Computed values

formula; space group; system; functional; remark; result
surface reaction cyclo[CH(CH₂CH₃)CH₂CH₂CH₂CH₂]* → cyclo[C(CH₂CH₃)CH₂CH₂CH₂CH₂]* + H* over the Al-terminated (100) plane of NiAl; -; -; harmonic transition-state theory on RPBE//rev-vdW-DF2; "further bonds break past the saddle; the reactant is unbound in this method, so this means little"; "log₁₀ of the forward rate constant kf (s⁻¹) at 200 °C 0.7; log₁₀ of the forward rate constant kf (s⁻¹) at 300 °C 2.7; log₁₀ of the forward rate constant kf (s⁻¹) at 400 °C 4.1"
CH₃CHCH adsorbed on the Al/Ru-terminated RuAl(110) surface; -; -; rev-vdW-DF2; "this method missed its lab check; some starts fell apart, so it may be short-lived"; formation energy referenced to gas-phase CH₄ and H₂ 1.90 eV
wurtzite AlN; P63mc; Ga on Al's site next to Zn on Al's site, charge +1, spin 1, about Cs symmetry, nucleus: N with 3 Al at 1.91 Å and 1 Zn at 2.15 Å, with the most spin; r2SCAN on HSE06 geometries; -; "e²Qq/h (¹⁴N) 4.14 MHz; net unpaired spin inside the atomic Voronoi polyhedron 0.472 electrons"
Ga-N bond breaking by HF(aq) plus H₃O⁺(aq) in GaN modeled as a Ga(OH)F(H₂O)-NHGa(OH)₂(H₂O) cluster; -; 3 additional explicit water molecules, 1 M preassociated etchant, incoming ligand binds to the metal first; PBE0-D3(BJ)/SMD//B3LYP-D4; "this method missed its lab check; the change with temperature is unreliable; the metal has fewer neighbors than in many solids, so may react far more easily than its film; the metal may hold too few waters; ωB97M-V's barriers on metals are below measured ones; forms with a further bridge, which can be much lower, were left out"; base-10 logarithm of the per-bond Eyring rate in s⁻¹ at 80 °C and a pre-associated etchant concentration of 1 mol L⁻¹ 0.6
monoclinic hafnia; -; Al_Hf-Al_Hf associate, μ_tot(q = +2) = 2 μB, μ_tot(q = +1) = 1 μB; HSE06; "the same atoms are lower as another defect; from an extrapolated curve; such values missed their lab check"; "lattice relaxation energy in charge state +2, starting from the relaxed structure of charge state +1 1.28 eV; Huang–Rhys factor in charge state +2, starting from the geometry of charge state +1 37"
trigonal intermetallic Pt₂Al₃; P3̄m1, no. 164; unsupported (101̄0) film with a thickness of 1.17 nm, made, 10-atomic-layer slab, Al termination on both surfaces, 300 K, current ∥ [12̄10]; PBEsol + non-self-consistent spin-orbit coupling on rescaled r2SCAN geometries; not checked against measurements; "Sharvin conductance per unit width 5.11 G₀/nm; conductance per unit cross-section in the ballistic limit 0.340 ×10¹⁵ S/m²; area-normalized ballistic conductance relative to bulk 0.711; CRTA conductivity divided by the bulk value at identical τ 0.632"
the reaction cyclo[C(CH2CH3)CH2CH2CH2CH]* → cyclo[C(CH2CH3)CH2CH2CHCH]* + H* on Ir(100); -; -; harmonic transition-state theory on rev-vdW-DF2; this method missed its lab check on barriers; "log₁₀ of the forward rate constant kf (s⁻¹) at 200 °C 10.0; log₁₀ of the forward rate constant kf (s⁻¹) at 300 °C 10.5; log₁₀ of the forward rate constant kf (s⁻¹) at 400 °C 10.9; log10 of the backward rate constant in site⁻¹ s⁻¹ at 300 °C and unit coverages 5.4; base-10 logarithm of the reactive sticking coefficient at 300 °C 0.0"
Si(110) with a single hydrogen atom chemisorbed on each first-layer silicon atom; -; "etch step (*Si)Si(OH)3 + H2O(g) + NH3(g) → *SiH + NH3(g) + Si(OH)4(g) (H2O breaking the last Si-Si back bond, with NH3 as the proton's relay; once the site has reacted with 2 H2O), supercell cross-section 1.25 nm²"; r2SCAN+rVV10; -; zero-point vibrational energy (ZPVE) correction to the coadsorption energy of the two unreacted molecules 0.19 eV
HfZrO4; Pc; Sc on Hf's site next to Y on Zr's site, polar orthorhombic phase, Hf and Zr in alternate (001) planes, charge -1, spin 1/2, about C1 symmetry, nucleus: Sc with 7 O at 2.11 to 2.33 Å, part of the defect, 2.12 Å from the atom with the most spin; DD-PBE0 on HSE06 geometries; "not checked against measurements; this charge is never the stable one"; CQ(⁴⁵Sc) -12.8 MHz
tetragonal intermetallic Li₂Sn₅; P4/mbm, no. 127; structure optimized with r2SCAN; PBEsol + Boltzmann transport with a constant mean free path; not checked against measurements; "transverse ordinary magnetoresistance Δρ/ρ0 (three-axis mean, B × mean free path = 100 T·nm) 8.5 %; transverse ordinary magnetoresistance Δρ/ρ0 (three-axis mean, B × mean free path = 1000 T·nm) 120 %; orbital Δρ∥/ρ0 averaged over three axes at Bℓ = 100 T·nm 4.1 %; orbital Δρ∥/ρ0 averaged over three axes at Bℓ = 1000 T·nm 47 %"
Ru; P63/mmc; randomly placed Re atoms on Ru sites, 25.0 per 100 lattice sites; PBEsol; -; g(EF), electronic density of states per atom at the Fermi level 0.78 states/(eV atom)
the intermediate in the aqueous cleavage of the Si-O bond of Si(OH)3-OSi(OSiH3)3 (a cluster model of SiO2) by OH⁻; -; "3 further explicit waters, etchant at 1 mol/L, associative path; at this point: adduct"; B3LYP-D4/C-PCM; -; length of the Si–O bond to the leaving group 1.768 Å
O_i near the a-Al₂O₃/bixbyite In₂O₃(001) interface; -; d = 2.7 Å from interface 2 (a-Al₂O₃ side), Al_1In_1O_1 neighbour shell at q = +2, Al_2In_2 at q = -2; TASK; "one site in one model; includes a wider rearrangement of the stack; the defect moves or rebonds away from this site; not converged with the cell's size; its depth differs with its charge; the same calculation in HSE06 missed its lab check"; effective Hubbard correlation energy U of the defect at charge -1 1.02 eV
gas-phase dissociative ionization e⁻ + NbF4(OiPr) → NbF3(OiPr) + F⁺ + 2 e⁻; -; -; r2SCAN-D4//ωB97X-D3(BJ); not checked against measurements; thermodynamic energy threshold E_thr at 0 K 23.11 eV
single Ti adatom on monolayer WS₂; -; -; rev-vdW-DF2; "the same calculation in r2SCAN+rVV10 missed its lab check on metal adatoms; a closer site of lower spin may have been missed; the adatom is metastable, as it's lower once it enters or rearranges the surface"; energy of adsorption from the free atom (negative for stable adsorption) -2.176 eV
anatase (titanium dioxide); -; vanadium on the titanium site, charge -1, spin 1, about C2v symmetry, nucleus: V with 6 O at 1.93 to 2.07 Å, part of the defect and with the most spin; PBEsol on HSE06 geometries; -; net unpaired spin inside the atomic Voronoi polyhedron 1.436 electrons
low quartz (silica); -; Hf_Si-Fᵢ associate, net magnetization 1 μB (q = 0), 0 μB (q = -1), metastable geometry for q = 0; HISS; this method missed its lab check; "(0/−) CTL above the VBM 2.35 eV; (0/−) CTL below the CBM 6.62 eV"
gas-phase reaction Sc(N(CH₃)₂)3 + Cl → Sc(CH₃NCH₂)(N(CH₃)₂)2 + HCl; -; -; r2SCAN-D4//ωB97X-D3(BJ); the same calculation in ωB97M-V missed its lab check on transition metals' reaction enthalpies; enthalpy of reaction at 298 K -104.9 kJ mol⁻¹
a-GaZnO (Ga:Zn = 1:1); -; "Zn atom (with a share of the trapped electrons; neighbours O at 1.93, 2.10 and 2.25 Å; nearest metal Ga at 2.35 Å; 5.42 Å from the defect) at interstitial H (charge -1; as a hydroxyl; nearest metals Zn at 2.5 Å, Ga at 2.6 Å, Ga at 2.6 Å, Zn at 2.7 Å and Zn at 2.9 Å)"; r2SCAN; "not checked against measurements; a learned potential made the glass; metals trap two of the electrons; without the cell's charged background, about 0.2 eV higher per unit of positive charge; with the core hole its sign may differ"; "initial-state Zn 1s core-level binding energy shift relative to the Zn average in the defect-free film 0.56 eV; initial-state zinc 1s core-electron binding energy minus that of the same atom without the defect 0.46 eV"
wurtzite gallium nitride; P6₃mc, no. 186; Fe_Ga-Nᵢ associate, net magnetization 3 μB (q = +1), 4 μB (q = 0), metastable geometry for q = +1; HISS; "may be a broken-symmetry spin state; such values missed their lab check"; "lattice relaxation energy in charge state +1, starting from the relaxed structure of charge state 0 0.75 eV; Huang–Rhys factor in charge state +1, starting from the geometry of charge state 0 15; effective phonon frequency ħΩ for charge state +1 in the +1/0 configuration coordinate diagram 46 meV; lattice relaxation energy in charge state 0, starting from the relaxed structure of charge state +1 0.61 eV; Huang–Rhys factor in charge state 0, starting from the geometry of charge state +1 11; effective phonon frequency ħΩ for charge state 0 in the +1/0 configuration coordinate diagram 49 meV"
cyclo[CH(Si)CHCHCHCH]* on Si-terminated Mo₅Si₃(110); -; -; rev-vdW-DF2; some starts fell apart, so it may be short-lived; "net QTAIM charge on the adsorbate -1.11 e; change in work function due to adsorption of one adsorbate per 1.01 nm² -0.70 eV; top harmonic vibrational frequency of the adsorbed species 3105 cm^-1"
inward diffusion of Cl at the Si/Ti-terminated Ti5Si3(0001) surface; -; 2.1 Cl atoms/nm², from its most stable site up to 2.15 Å deep to that 2.15 to 4.3 Å deep; rev-vdW-DF2 + harmonic transition-state theory; "not checked against measurements; run without spin, though it may be magnetic"; "log₁₀ rate constant (s⁻¹) at 200 °C -19.1; log₁₀ rate constant (s⁻¹) at 300 °C -13.6; log₁₀ rate constant (s⁻¹) at 400 °C -9.7"
rutile GeO₂ (P42/mnm) with a 4.17% Zr fraction on the Ge sublattice (1.5×10²¹ cm⁻³); -; periodically doped with neutral impurities, r2SCAN cell parameters from before doping, excluding SOC; TASK on r2SCAN geometries; not checked against measurements; "energy shift of the top of the valence band on doping, with the cores of the host atoms lined up -0.015 eV; spectral weight PKm(k) of the valence band edge state 98 %; Zr-projected weight of the valence-band edge 0.1 %; EC(doped) − EC(undoped) with the host cores aligned 0.222 eV; retained spectral weight at the conduction band minimum (CBM) 92 %; Zr contribution to the conduction band minimum 0.4 %"
clean W(100) surface; -; one impact of a neutral 25 eV He atom, normal incidence, impact line 1.81 Å from one top W atom and 1.89 Å from another top W atom, slab at 0 K; RPBE on r2SCAN geometries; "not checked against measurements; one trajectory, not a mean"; residual energy change ΔE (relaxed slab and departed species at rest minus unperturbed slab and free projectile) 1.29 eV